DFT results

1. Ba3Mg2As4 in C2/m, (010) surface, 9.1 Å film: HSE06 calculated minimum vertical band gap 0.748 eV
2. rhombohedral InAlSb2 in R3m, (11-20) surface plane, film thickness 11.2 Å: GGA-PBEsol calculated minimum vertical band gap 0.738 eV
3. cuprite (cuprous oxide), (311) surface plane, film thickness 6.4 Å: vdW-DF2 calculated minimum vertical band gap 0.646 eV; vs observed: bulk Cu2O (Pn-3m): band gap = 2.0 eV (bulk)
4. Cd3Zn2S5, slab cut parallel to the (100) plane, approximately 8 Å thick, {110} in cubic notation, with tellurium replacing the outermost sulfur: SCAN+rVV10 calculated minimum vertical band gap 1.481 eV
5. tetragonal zinc tantalate in P4_2/mnm, (100) surface plane, film thickness 4.7 Å: GW (G0W0@r2SCAN) calculated minimum vertical band gap 6.569 eV; vs observed: bulk ZnTa2O6 (Pbcn): band gap = 4.36 eV
6. Sr5SnSe6 in C2/m: HSE06 calculated minimum vertical band gap 3.061 eV, hole eff. mass (directional harmonic avg.) 1.891 m_e
7. trigonal Sr2TeBr2 in P-3m1, (11-20) surface plane, film thickness 7.1 Å: HSE12 calculated minimum vertical band gap 3.316 eV
8. SrAl2Te4 in P4/nbm: r²SCAN calculated minimum vertical band gap 1.944 eV